Relaxed structures from a DFT study of interstitial H near the interface of orthorhombic HfO2(100) on amorphous SiO2

They can include metastable forms and reference structures, such as a clean host or a free molecule. Learned potentials proposed many of the starting structures, and made any amorphous part.

A periodic cell (HHf100O348Si74, charge -1), relaxed in HSE06:
523
Lattice="11.312 11.2991 0 -11.2096 11.2991 0 0 0 25.829" pbc="T T T"
O -1.614 7.958 0.016
O -0.09 10.204 0.045
O -0.025 21.511 0.047
O 2.87 5.989 0.135
O -4.519 12.357 0.144
O 2.939 17.289 0.147
O -1.565 19.26 0.078
O -6.307 7.613 0.224
O 4.931 7.593 0.201
O 6.815 12.32 0.211
O 0.348 6.761 0.318
O -4.017 8.837 0.266
O 7.253 8.762 0.268
O -1.95 13.16 0.265
O 9.358 13.229 0.277
O 0.409 18.071 0.327
O -8.796 10.909 0.393
O 2.455 10.898 0.385
O -6.385 15.4 0.391
O 4.932 15.412 0.429
Hf -2.184 4.102 0.946
Hf -8.799 13.134 0.944
Hf -2.1 15.379 0.9
Hf 1.102 4.96 0.969
Hf 2.438 13.13 0.956
Hf 1.144 16.263 0.966
Hf -7.711 9.275 1.091
Hf 3.561 9.269 1.057
Hf -0.01 8.56 1.202
Hf 0.024 19.869 1.212
Hf 4.6 5.821 1.279
Hf 6.835 10.567 1.324
Hf -4.458 10.676 1.262
Hf 4.674 17.137 1.289
Hf -3.07 7.368 1.404
Hf -0.791 11.907 1.436
Hf 10.493 11.929 1.431
Hf 5.94 14.047 1.361
Hf -5.327 14.103 1.358
Hf -3.036 18.604 1.503
O 8.817 10.771 1.739
O -2.51 10.7 1.754
O -6.984 12.9 1.79
O 4.261 12.9 1.794
O -0.291 14.898 1.777
O -4.651 17.385 1.78
O -0.393 3.703 1.85
O -4.708 6.179 1.882
O 1.861 8.421 1.883
O 1.906 19.715 1.889
O 2.015 3.388 2.43
O -5.949 10.047 2.401
O 5.21 10.067 2.369
O -3.549 14.62 2.415
O 7.719 14.608 2.423
O 0.962 1.1 2.454
O 0.989 12.377 2.452
O 2.081 14.676 2.453
O -2.181 16.742 2.458
O -2.408 5.583 2.577
O 3.148 5.565 2.623
O 4.168 7.85 2.629
O -1.388 7.902 2.557
O 3.242 16.855 2.641
O -1.335 19.229 2.604
O -7.115 7.868 2.652
O -0.277 10.185 2.674
O -4.749 12.313 2.719
O -0.19 21.501 2.679
O 7.406 8.993 2.84
O 6.506 12.283 2.761
O 0.702 6.137 2.942
O 0.75 17.414 2.945
O -3.789 8.633 2.986
O -8.236 10.678 3.027
O 5.341 15.302 3.027
O -5.943 15.356 2.988
O -1.479 1.638 3.121
O 2.981 10.689 3.052
O -1.451 12.916 3.11
H -3.37 18.269 3.47
Hf 0.265 2.844 3.61
Hf -4.232 5.09 3.639
Hf 2.421 7.305 3.598
Hf -6.617 11.813 3.596
Hf 4.618 11.796 3.588
Hf 0.304 14.137 3.598
Hf -4.112 16.485 3.607
Hf 2.444 18.583 3.599
Hf -2.037 9.662 3.706
Hf 9.255 9.705 3.693
Hf 5.639 8.556 3.943
Hf 3.43 4.069 3.994
Hf -1.002 6.282 4.014
Hf -5.635 8.554 3.96
Hf -9.987 10.845 3.979
Hf 1.239 10.838 3.983
Hf -3.303 13.137 4.003
Hf 7.974 13.107 4.021
Hf 3.472 15.351 4.008
Hf -1.005 17.588 4.003
O -0.953 4.232 4.526
O -5.454 6.498 4.483
O 5.736 6.487 4.475
O 1.234 8.745 4.498
O -3.201 11.063 4.523
O -7.719 13.274 4.455
O 3.548 13.267 4.478
O -0.896 15.503 4.52
O 1.318 20.058 4.505
O 8.12 11.092 4.574
O 0.521 1.293 5.018
O -1.734 8.078 5.048
O -6.209 10.321 5.014
O 5.065 10.313 5.003
O 0.557 12.59 5.022
O -3.938 14.884 5.044
O 2.739 5.815 5.098
O 7.327 14.857 5.054
O 2.799 17.102 5.103
O -1.69 19.407 5.063
O 1.674 3.546 5.209
O -2.83 5.809 5.202
O 3.916 8.072 5.227
O 1.729 14.837 5.219
O -0.513 21.649 5.25
O -7.325 8.052 5.251
O -0.598 10.34 5.252
O -5.056 12.607 5.298
O 6.225 12.594 5.336
O -2.716 17.065 5.265
O 6.936 8.781 5.639
O 0.166 6.514 5.728
O -4.336 8.798 5.679
O -8.789 11.058 5.718
O 2.452 11.051 5.725
O -6.575 15.546 5.722
O 4.712 15.551 5.721
O 0.226 17.821 5.7
O -2.096 13.31 5.752
O 9.193 13.341 5.761
Hf 4.554 6.327 6.245
Hf 0.07 8.597 6.249
Hf 0.125 19.897 6.242
Hf -2.19 4.077 6.278
Hf 6.833 10.847 6.262
Hf -4.434 10.862 6.255
Hf -8.909 13.103 6.257
Hf 2.347 13.097 6.263
Hf -2.132 15.345 6.288
Hf 4.606 17.618 6.261
Hf 1.358 5.117 6.638
Hf -3.179 7.402 6.58
Hf -7.621 9.641 6.598
Hf 3.635 9.644 6.593
Hf -0.891 11.929 6.596
Hf 10.374 11.933 6.593
Hf -5.371 14.184 6.633
Hf 1.402 16.42 6.633
Hf -3.112 18.695 6.578
Hf 5.886 14.167 6.653
O -4.865 6.213 7.112
O 1.91 8.528 7.127
O -4.812 17.511 7.1
O 1.963 19.829 7.132
O -0.363 3.969 7.168
O -2.624 10.79 7.166
O 8.641 10.799 7.177
O -7.094 13.044 7.179
O 4.161 13.042 7.192
O -0.304 15.265 7.171
O 0.828 1.14 7.575
O -1.402 7.935 7.629
O -5.866 10.208 7.633
O 5.392 10.207 7.63
O 0.877 12.437 7.585
O -1.342 19.231 7.634
O 3.138 5.648 7.671
O -3.604 14.73 7.707
O 7.658 14.731 7.707
O 3.189 16.946 7.672
O -2.517 5.669 7.818
O -6.999 7.949 7.846
O 4.262 7.95 7.832
O -0.266 10.177 7.799
O -2.467 16.968 7.838
O -0.213 21.476 7.799
O 1.985 3.381 7.906
O -4.709 12.459 7.938
O 2.037 14.68 7.916
O 6.548 12.456 7.962
O 0.766 6.245 8.337
O -3.761 8.531 8.329
O 7.5 8.541 8.311
O 0.816 17.544 8.332
O -1.519 1.744 8.422
O -8.188 10.783 8.363
O 3.07 10.779 8.367
O -1.471 13.05 8.412
O -5.97 15.25 8.41
O 5.29 15.248 8.42
Hf 2.497 7.402 8.848
Hf 0.184 2.874 8.919
Hf -4.341 5.2 8.888
Hf -2.07 9.701 8.854
Hf 9.198 9.702 8.855
Hf -6.485 11.942 8.921
Hf 4.77 11.939 8.932
Hf 0.239 14.173 8.925
Hf -4.288 16.501 8.883
Hf 2.546 18.7 8.852
Hf -10.039 10.782 9.124
Hf 1.219 10.785 9.128
Hf -1.09 6.397 9.162
Hf -1.038 17.697 9.166
Hf 3.417 4.026 9.318
Hf -5.582 8.675 9.271
Hf 5.682 8.674 9.264
Hf -3.312 13.22 9.322
Hf 7.952 13.219 9.328
Hf 3.465 15.324 9.327
O 1.211 8.734 9.643
O 1.263 20.031 9.647
O -5.584 6.58 9.679
O 5.681 6.585 9.672
O -0.985 4.332 9.815
O -0.926 15.632 9.82
O -3.016 11.22 9.944
O 8.254 11.22 9.957
O -7.687 13.256 9.967
O 3.572 13.254 9.977
O 0.64 1.22 10.078
O 0.682 12.519 10.091
O 2.725 5.816 10.231
O -1.697 8.138 10.215
O -6.111 10.439 10.221
O 5.147 10.433 10.225
O 2.775 17.115 10.236
O -1.647 19.438 10.217
O -0.593 10.342 10.332
O -0.538 21.641 10.332
O -2.881 5.954 10.375
O -3.934 15.004 10.385
O 7.324 15.003 10.389
O -2.828 17.252 10.38
O -7.389 8.173 10.519
O 3.871 8.171 10.507
O 1.599 3.532 10.593
O -5.048 12.755 10.588
O 6.213 12.751 10.601
O 1.651 14.83 10.604
O -4.288 8.924 10.948
O 6.975 8.922 10.941
O 0.004 6.544 10.996
O -6.573 15.595 11.028
O 4.685 15.593 11.039
O 0.057 17.845 11.001
O -2.156 2.204 11.139
O -9.003 10.814 11.096
O 2.259 10.818 11.098
O -2.102 13.502 11.131
Hf 4.447 6.384 11.409
Hf 0.125 8.636 11.41
Hf 4.497 17.684 11.417
Hf 0.176 19.937 11.414
Hf -2.253 4.262 11.469
Hf -9.044 12.85 11.476
Hf 2.216 12.851 11.487
Hf -2.199 15.56 11.469
Hf -4.55 10.93 11.634
Hf 6.709 10.927 11.64
Hf -1.266 11.711 11.648
Hf 9.986 11.707 11.646
Hf 1.233 5.253 11.821
Hf -3.057 7.537 11.817
Hf 1.282 16.553 11.83
Hf -3.005 18.834 11.815
O -4.897 6.34 12.139
Hf -5.317 14.343 12.069
Hf 5.942 14.341 12.078
O -4.847 17.633 12.136
O 1.815 8.214 12.276
Hf -7.924 9.473 12.28
Hf 3.34 9.469 12.271
O 1.864 19.516 12.285
O -0.446 3.982 12.489
O -0.395 15.279 12.498
O 0.281 1.478 12.576
O 8.432 11.047 12.572
O -2.824 11.05 12.563
O 0.333 12.779 12.592
O 3.009 5.789 12.799
O 3.057 17.093 12.805
O -1.391 8.159 12.859
O -0.301 10.289 12.903
O -7.748 12.298 12.925
O 3.513 12.307 12.934
O -1.341 19.458 12.86
O -0.255 21.59 12.904
O -2.499 5.788 12.96
O -6.095 10.356 13.041
O 5.163 10.358 13.043
O -2.448 17.086 12.958
O -6.655 7.715 13.144
O 4.607 7.715 13.134
O -5.132 12.562 13.088
O 6.13 12.562 13.099
O 1.892 3.271 13.227
O 1.947 14.571 13.241
O -3.756 15.089 13.193
O 7.505 15.09 13.196
Si 0.281 2.863 13.38
Si 0.335 14.166 13.395
Si -5.174 7.204 13.549
Si 6.086 7.2 13.544
O -3.984 8.241 13.527
O 7.272 8.241 13.523
O -6.677 14.705 13.549
O 4.588 14.709 13.563
O 0.806 5.833 13.745
Si -6.43 11.81 13.737
Si 4.83 11.811 13.745
O 0.855 17.131 13.754
Si -0.943 9.257 13.989
Si -0.898 20.558 13.99
Si -3.462 5.138 14.114
O 2.728 9.842 14.149
Si -3.41 16.435 14.111
O -8.536 9.845 14.16
Si 3.159 3.496 14.344
Si 2.282 6.105 14.286
Si 2.331 17.409 14.294
Si 3.215 14.8 14.358
O -4.796 5.986 14.594
O -4.744 17.283 14.591
O -0.267 2.669 14.837
O 0.327 8.706 14.804
O 0.37 20.011 14.809
O -0.203 13.977 14.856
O 2.889 4.868 15.141
Si 1.901 8.904 15.145
O -2.067 9.59 15.104
O 9.181 9.591 15.1
O 2.943 16.175 15.15
O 2.553 7.417 15.16
O 2.594 18.721 15.171
Si 1.944 20.208 15.156
O -6.457 11.971 15.366
O 4.805 11.971 15.374
O -8.374 13.631 15.428
O -2.523 16.27 15.447
O -2.581 4.974 15.454
O 2.9 13.643 15.451
O -10.834 11.588 15.953
O 0.435 11.595 15.969
Si -0.236 1.758 16.167
Si -0.186 13.06 16.182
Si -7.135 13.117 16.322
Si 4.143 13.121 16.336
O -1.763 7.339 16.42
O -1.726 18.641 16.416
O -6.2 14.449 16.49
O 5.087 14.447 16.503
Si -2.054 8.928 16.596
O -1.741 12.858 16.572
O 9.527 12.859 16.578
Si -2.023 20.229 16.592
Si -1.874 5.756 16.693
O 1.829 9.509 16.666
Si -1.831 17.057 16.69
O 1.862 20.813 16.679
O -0.479 5.003 17.025
O -0.439 16.307 17.045
Si 0.598 10.448 17.125
Si 0.623 21.751 17.124
O 0.552 2.624 17.279
O 0.585 13.922 17.309
O -3.764 14.371 17.253
O 7.52 14.37 17.281
O -3.477 9.132 17.398
O 7.762 9.137 17.391
O -0.811 9.649 17.368
O -0.784 20.952 17.367
Si -5.219 14.879 17.697
Si 6.064 14.882 17.712
O -7.562 12.684 17.829
O 3.724 12.687 17.846
Si -2.574 13.463 17.811
Si 8.713 13.461 17.829
Si -0.211 3.799 18.087
O -2.652 5.556 18.078
Si -0.188 15.099 18.108
O -5.163 16.451 18.104
O 6.124 16.455 18.113
O -2.628 16.858 18.063
O -10.377 11.29 18.477
O 0.942 11.263 18.484
O -3.221 12.252 18.646
O -1.561 3.087 18.669
O 8.082 12.25 18.672
O -1.548 14.388 18.664
Si -4.192 8.892 18.861
Si 7.046 8.897 18.854
Si -3.945 5.793 18.976
O -5.689 14.046 18.995
O 5.589 14.058 19.015
Si -3.919 17.095 18.96
O -5.806 9.03 19.146
O 5.433 9.043 19.143
O 0.67 4.306 19.312
O -3.956 7.362 19.27
O 7.272 7.364 19.252
Si -6.991 13.144 19.294
Si 4.293 13.148 19.311
O 0.675 15.596 19.35
O 1.255 6.878 19.661
O 1.313 18.157 19.671
O -3.481 9.926 19.878
O 7.762 9.921 19.876
Si 0.331 10.919 19.939
Si -2.794 11.38 19.93
Si 0.377 22.204 19.944
O -1.216 11.257 19.964
Si 8.463 11.367 19.963
O 0.606 20.628 20.025
O 0.522 9.341 20.07
O 10.036 11.212 20.052
O -6.532 11.833 20.088
O 4.763 11.844 20.112
Si 1.155 5.414 20.346
O -7.945 13.954 20.341
O -3.818 5.041 20.391
O -8.181 8.676 20.373
O 3.061 8.697 20.379
O 3.334 13.953 20.356
O -3.779 16.345 20.374
Si 1.184 16.705 20.374
Si 1.527 8.206 20.55
Si 1.594 19.495 20.541
Si -6.578 8.76 20.57
Si 4.667 8.766 20.569
O 2.628 5.089 20.885
O 2.652 16.366 20.916
O -10.224 11.719 21.123
O 1.007 11.745 21.13
O -3.213 12.181 21.241
O -6.144 15.615 21.188
O 5.112 15.651 21.195
O -6.061 7.424 21.323
O 5.181 7.42 21.308
O 8.014 12.168 21.263
Si 3.547 3.886 21.396
Si 3.604 15.184 21.412
O 0.177 5.493 21.638
O -6.213 9.906 21.657
O 5.041 9.901 21.665
Si -6.539 11.474 21.67
Si 4.723 11.47 21.691
Si -4.642 15.898 21.659
Si 6.619 15.901 21.673
O 0.212 16.816 21.666
O 1.054 7.909 22.071
O 1.11 19.229 22.066
O 7.257 14.543 22.239
O -3.977 14.551 22.224
O -7.954 11.738 22.336
O 3.293 11.73 22.326
Si -3.977 12.958 22.392
Si 7.272 12.95 22.426
Si -9.525 11.946 22.545
Si 1.726 11.955 22.546
O -5.472 12.367 22.482
O 5.778 12.352 22.534
O -4.761 5.758 22.806
Si 0.443 6.591 22.808
O -4.723 17.052 22.789
Si 0.495 17.923 22.825
Si -5.793 7.009 22.869
Si 5.456 7.003 22.853
O 3.335 3.652 22.987
O 3.416 14.94 23.006
O 1.369 2.119 23.134
O 1.431 13.428 23.144
O 4.076 6.664 23.6
O 4.142 17.972 23.622
O -0.912 6.737 23.664
O -5.089 8.206 23.726
O 6.167 8.191 23.711
O -10.008 10.863 23.657
O 1.235 10.871 23.654
O -0.851 18.092 23.688
O 1.611 6.19 23.826
O -3.152 12.68 23.755
O 8.117 12.687 23.78
O 1.673 17.516 23.831
Si 2.49 2.836 24.11
Si 2.557 14.131 24.123
Si 2.824 6.932 24.624
Si 2.884 18.239 24.641
O -7.911 13.025 24.931
O 3.352 13.015 24.949
O 2.66 8.457 25.118
O 2.733 19.764 25.143
Si 5.889 8.621 25.227
Si -5.391 8.656 25.232
Si -10.096 11.049 25.243
Si 1.151 11.047 25.242
Si -3.329 13.193 25.249
Si -1.113 6.417 25.257
Si 7.961 13.182 25.285
Si -1.071 17.743 25.277
O 1.863 3.563 25.475
O -0.623 4.779 25.515
O 1.931 14.862 25.485
O -0.551 16.096 25.5
O 5.228 10.047 25.619
O -6.064 10.075 25.62
O -3.806 14.693 25.605
O 7.455 14.68 25.629
O 0.607 1.219 25.749
O -2.663 5.873 25.802
O 0.64 12.511 25.758
O -2.605 17.18 25.791
